compound, space group, case, method, remark, energy of substitution [eV]
AgCuS, Pnma, "Se substituting for S, 1 in 8", PBEsol, -, 0.2
PbCdSeTe, "R3m, no. 160", "Te-site Br, 1 out of 7", PBE, doubtful, -0.8